When the (131) surface of Ta2Nb6B (Cmcm) is calculated with r²SCAN, the surface energy is 2.51 J m-2. When Y$_{2}$GaRuO$_{6}$ (P2$_{1}$/c) (double counting: following, bands: r2scan, kelvin: 600, wavelength: 633) is calculated with r²SCAN+DMFT at 600 K with a U on the anions, paramagnetic, at long wavelengths, the long-wavelength refractive index from DMFT is 2.00. When the LiBiSe$_{2}$(0001) surface (R$\bar{3}$m) is calculated with r²SCAN+rVV10 (remark: may be polar), the surface energy is 0.84 J m-2. When the BaTe$_{3}$O$_{8}$(101) surface (P4$_{2}$/m) is calculated with r²SCAN+rVV10, the surface energy is 0.95 J m-2.